DFT results

rev-vdW-DF2 gives Ag in place of one Ni atom 4.0 Å below the ferromagnetic Ni(111) surface a vertical offset of Ag above the highest atoms of the clean substrate of -3.96 Å, an Ag displacement from the ideal lattice site of 0.05 Å, a shortest Ag–Ni distance of 2.52 Å, a partial charge on Ag from Bader analysis of -0.16 e, a change in slab magnetic moment of -0.9 μ_B and a maximum displacement of the host atoms of 0.14 Å.